With DFT-HSE06, we obtain for a (110)-oriented surface of ZrW2MoN2 (space group P4mm) (8.5 Å slab) a theoretical Eg of 0.0 eV.
Calculations on a (101)-oriented surface of PtIn4 (space group P4/nbm) (8.5 Å slab) with WC yield a theoretical Eg of 0.0 eV.